First-principles data

When gaseous BaMe2⁺ (doublet, cation of: dimethylbarium) is calculated with ωB97X-D3(BJ), the shortest Ba-C distance (center to ligand) is 2.491 Å, the longest Ba-C distance (center to ligand) is 3.005 Å and the C-Ba-C angle is 84 degrees.